Q: What does r2SCAN + SOC give for electron carriers in triclinic ZnTaO3F (space group P-1)?
A: The Seebeck coefficient S at T = 600 K and doping concentration 1e+18 cm⁻³ is -726 μV/K, the Seebeck coefficient S at T = 600 K and doping concentration 1e+19 cm⁻³ is -528 μV/K, the Seebeck coefficient S at T = 600 K and doping concentration 1e+20 cm⁻³ is -331 μV/K and the Seebeck coefficient S at T = 600 K and doping concentration 1e+21 cm⁻³ is -144 μV/K.